Calculated properties

When RhAgSe2 in No. 194 is calculated with r2SCAN (remark: has imaginary modes), the most imaginary phonon frequency is -35 cm-1, the highest phonon frequency is 274 cm-1 and the highest longitudinal phonon frequency at gamma is 274 cm-1. When Bi2ZnMnO6 in P4mm is calculated with r2SCAN+U (remark: has imaginary modes), the most imaginary phonon frequency is -150 cm-1, the highest phonon frequency is 718 cm-1 and the highest longitudinal phonon frequency at gamma is 715 cm-1. When CrGaLa3S7 in No. 173 is calculated with r2SCAN (remark: has imaginary modes), the most imaginary phonon frequency is -210 cm-1, the highest phonon frequency is 390 cm-1 and the highest longitudinal phonon frequency at gamma is 390 cm-1. We ran r2SCAN on NiBaS2 in No. 129 (remark: has imaginary modes) and found that its most imaginary phonon frequency is -38 cm-1. When Sn2In2S5 in No. 12 is calculated with r2SCAN+rVV10 (remark: has imaginary modes), the most imaginary phonon frequency is -47 cm-1 and the highest phonon frequency is 385 cm-1. When Zr2Sb2S7 in No. 44 is calculated with r2SCAN+rVV10 (remark: has imaginary modes), the most imaginary phonon frequency is -60 cm-1, the highest phonon frequency is 389 cm-1 and the highest longitudinal phonon frequency at gamma is 389 cm-1. We ran r2SCAN on Au2ThGe2 in No. 139 (remark: has imaginary modes) and found that its most imaginary phonon frequency is -46 cm-1 and its highest phonon frequency is 272 cm-1. We ran r2SCAN on K2TeOF4 in No. 63 (remark: has imaginary modes) and found that its most imaginary phonon frequency is -73 cm-1, its highest phonon frequency is 878 cm-1 and its highest longitudinal phonon frequency at gamma is 878 cm-1. When Bi2CaO5 in No. 63 is calculated with r2SCAN (remark: has imaginary modes), the most imaginary phonon frequency is -515 cm-1. We ran r2SCAN on RuHfCa2O6 in No. 14 (remark: has imaginary modes) and found that its most imaginary phonon frequency is -401 cm-1. When YCuP2 in P4/nmm is calculated with r2SCAN (remark: has imaginary modes), the most imaginary phonon frequency is -195 cm-1 and the highest phonon frequency is 343 cm-1. We ran r2SCAN on cubic strontium titanate in No. 221 (remark: has imaginary modes) and found that its most imaginary phonon frequency is -86 cm-1, its highest phonon frequency is 842 cm-1 and its highest longitudinal phonon frequency at gamma is 773 cm-1. We ran r2SCAN+U on Mn2YBaO5 in No. 123 (remark: has imaginary modes) and found that its most imaginary phonon frequency is -160 cm-1. We ran r2SCAN+rVV10 on TeSe4 in No. 9 (remark: has imaginary modes) and found that its most imaginary phonon frequency is -18 cm-1, its highest phonon frequency is 281 cm-1 and its highest longitudinal phonon frequency at gamma is 281 cm-1. We ran r2SCAN+U on FeBi2O6 in No. 136 (remark: has imaginary modes) and found that its most imaginary phonon frequency is -258 cm-1. We ran r2SCAN on AgInTiS3 in Cmcm (remark: has imaginary modes) and found that its most imaginary phonon frequency is -47 cm-1. We ran r2SCAN on VSrAsO6 in No. 163 (remark: has imaginary modes) and found that its most imaginary phonon frequency is -72 cm-1 and its highest phonon frequency is 740 cm-1. When La6BO6N3 in No. 63 is calculated with r2SCAN (remark: has imaginary modes), the most imaginary phonon frequency is -50 cm-1, the highest phonon frequency is 1131 cm-1 and the highest longitudinal phonon frequency at gamma is 1131 cm-1. When TaMnMg2N4 in No. 10 is calculated with r2SCAN (remark: has imaginary modes), the most imaginary phonon frequency is -75 cm-1 and the highest phonon frequency is 734 cm-1. When Sb3O2F5 in No. 13 is calculated with r2SCAN+rVV10 (remark: has imaginary modes), the most imaginary phonon frequency is -16 cm-1 and the highest phonon frequency is 732 cm-1. We ran r2SCAN on Sr2YVO6 in C2/m (remark: has imaginary modes) and found that its most imaginary phonon frequency is -57 cm-1 and its highest phonon frequency is 790 cm-1. When C6H8NNaO5 in No. 46 is calculated with r2SCAN+rVV10 (remark: has imaginary modes), the most imaginary phonon frequency is -52 cm-1, the highest phonon frequency is 3580 cm-1 and the highest longitudinal phonon frequency at gamma is 3580 cm-1. When MoUIn2O8 in No. 65 is calculated with r2SCAN+U (remark: has imaginary modes), the most imaginary phonon frequency is -383 cm-1 and the highest phonon frequency is 752 cm-1. We ran r2SCAN on Li3NbO4 (lithium orthoniobate) in No. 139 (remark: has imaginary modes) and found that its most imaginary phonon frequency is -152 cm-1, its highest phonon frequency is 831 cm-1 and its highest longitudinal phonon frequency at gamma is 831 cm-1. When GaCaP in No. 62 is calculated with r2SCAN (remark: has imaginary modes), the most imaginary phonon frequency is -35 cm-1. When NaOCN (sodium cyanate) in No. 160 is calculated with r2SCAN (remark: has imaginary modes), the most imaginary phonon frequency is -24 cm-1, the highest phonon frequency is 2342 cm-1 and the highest longitudinal phonon frequency at gamma is 2342 cm-1. We ran r2SCAN on Ni31Si12 in P321 (remark: has imaginary modes) and found that its most imaginary phonon frequency is -15 cm-1 and its highest phonon frequency is 422 cm-1. We ran r2SCAN+rVV10 on Ag3AsSe4 in No. 121 (remark: has imaginary modes) and found that its most imaginary phonon frequency is -24 cm-1. We ran r2SCAN on In2Zn3O6 in No. 160 (remark: has imaginary modes) and found that its most imaginary phonon frequency is -45 cm-1, its highest phonon frequency is 762 cm-1 and its highest longitudinal phonon frequency at gamma is 742 cm-1. We ran r2SCAN+U on FeSr2TeO6 in No. 2 (remark: has imaginary modes) and found that its most imaginary phonon frequency is -44 cm-1, its highest phonon frequency is 742 cm-1 and its highest longitudinal phonon frequency at gamma is 734 cm-1. We ran r2SCAN+rVV10 on Zr3Ba4S10 in No. 139 (remark: has imaginary modes) and found that its most imaginary phonon frequency is -86 cm-1, its highest phonon frequency is 463 cm-1 and its highest longitudinal phonon frequency at gamma is 432 cm-1. We ran r2SCAN on BiLuO4 in No. 13 (remark: has imaginary modes) and found that its most imaginary phonon frequency is -18 cm-1 and its highest phonon frequency is 658 cm-1.